compound	space group	method	result	expt.
cubic NbTi2Zr	Fm-3m	DFT (PBE)	volumetric mass density 6.24 g/cm3; E_coh per atom 5.83 eV per atom; DOS at E_F 2.10 per eV per atom	-
CrTaF7	C2/c	r2SCAN+U	volumetric mass density 3.95 g/cm3; ΔE vs. competing phases 2 meV/atom	-
orthorhombic LaGaO3	Pnma	DFT (PBE)	volumetric mass density 6.97 g/cm3; ΔE vs. competing phases 33 meV/atom; E_coh per atom 5.89 eV per atom	density = 7.208 g/cm³ (perovskite, from unit-cell volume)
orthorhombic Sr2CeO4 (distrontium cerium oxide)	Pbam	r2SCAN meta-GGA	volumetric mass density 5.51 g/cm3; ΔE vs. competing phases -36 meV/atom; E_coh per atom 6.04 eV per atom	-
trigonal caesium antimony chloride	P-3m1	r2SCAN meta-GGA	volumetric mass density 3.37 g/cm3; E_coh per atom 2.99 eV per atom	-
tetragonal Co2ErB2	I4/mmm	DFT (PBE)	volumetric mass density 8.83 g/cm3; ΔE vs. competing phases -45 meV/atom; DOS at E_F 0.31 per eV per atom	-
cubic InCd4Gd	F-43m	r2SCAN meta-GGA	volumetric mass density 8.31 g/cm3; E_coh per atom 1.89 eV per atom; DOS at E_F 0.52 per eV per atom	-
tetragonal AlSi7	I-42m	DFT (PBE)	volumetric mass density 2.19 g/cm3; ΔE vs. competing phases 119 meV/atom; E_coh per atom 4.30 eV per atom; DOS at E_F 0.40 per eV per atom	-
tetragonal In5Ru4Np3	P4/mmm	DFT (PBE)	volumetric mass density 11.35 g/cm3; ΔE vs. competing phases 101 meV/atom; E_coh per atom 4.51 eV per atom; DOS at E_F 1.07 per eV per atom	-
trigonal Re3MoTaHf	P-3m1	r2SCAN meta-GGA	volumetric mass density 16.60 g/cm3; ΔE vs. competing phases 162 meV/atom; E_coh per atom 7.32 eV per atom; DOS at E_F 0.81 per eV per atom	-
cubic TlLiCs2Cl6	Fm-3m	r2SCAN+rVV10	volumetric mass density 4.16 g/cm3; ΔE vs. competing phases -6 meV/atom; E_coh per atom 3.16 eV per atom	-
orthorhombic NbTa2B4	Immm	DFT (PBE)	volumetric mass density 11.30 g/cm3; ΔE vs. competing phases -11 meV/atom; E_coh per atom 7.69 eV per atom; DOS at E_F 0.27 per eV per atom	-